Simulation summary

crystal, symmetry, case, functional, mean density of states in a window of roughly ±0.4 eV centred on E_F [states/eV per atom]
CaNi4Ge6, I-42m, -, r2SCAN+rVV10, 0.413
trigonal Co2Ga2Sn, P-3m1, "substitutional Si on the Ga site, 16.7% Si", PBEsol, 0.646
monoclinic NbW2S3Te3, Cm, "substitutional N on the S site (site 2 of 3), 1 in 9", r2SCAN+rVV10+SOC, 0.367
monoclinic Al5N4As, Cm, -, PBEsol, 0.086